Compound & Symmetry & Case & Method & Remark & E$_{f}$ [eV] \\
\hline
Ir$_{3}$Pa & P4/mmm & V$_{\mathrm{Ir}}$[0] (site 1 of 2), 32-atom supercell at +2.4% equibiaxial strain parallel to (001), Ir-rich growth conditions & r2SCAN meta-GGA & doubtful: it includes the strain energy of another functional's geometry & 1.96 \\